First-principles data

| compound | case | method | remark | transition level above valence band of 4H-SiC (+2/+1) [eV] | transition level below conduction band of 4H-SiC (+2/+1) [eV] | transition level above valence band of amorphous SiO2 (+2/+1) [eV] | transition level below conduction band of amorphous SiO2 (+2/+1) [eV] | transition level above valence band of 4H-SiC (+1/0) [eV] | transition level below conduction band of 4H-SiC (+1/0) [eV] |
|---|---|---|---|---|---|---|---|---|---|
| interstitial C near the interface of SiO2 on the polar faces of 4H-SiC | 0.9 Å into the amorphous SiO2 from interface 1, the Si face, (0001), of 4H-SiC against SiO2, bonded to 1 C + 1 O + 1 Si at charge +2, bonded to 1 C + 2 Si at charge -2 | HSE06 | one site in one model; the defect moves or rebonds away from this site; this method missed its lab check | 0.99 | 2.15 | 3.21 | 4.27 | 1.61 | 1.52 |